crystal  case  method  remark  Zn 2p3/2 binding energy shift relative to the substrate peak [eV]  Zn 2p3/2 BE shift from the substrate line (initial-state part only) [eV]  core-hole screening contribution to the Zn 2p3/2 BE shift relative to the substrate signal [eV]
bare w-ZnO(10$\bar{1}$0)  surface Zn atom (bonded to 3 O, and to Cl of the adsorbate; 0.1 Å below the adsorbate-free surface's top heavy atom) beside the adsorbed product of the step TiCl3* → TiCl2* + Cl* (earlier: TiCl4 dissociates at its bond to Cl), adsorbate coverage of 0.75 per nm²  r2SCAN ΔSCF on r2SCAN+rVV10 geometries  its lab check passed, but had no case like this; the product may have lower forms  0.98  0.92  0.06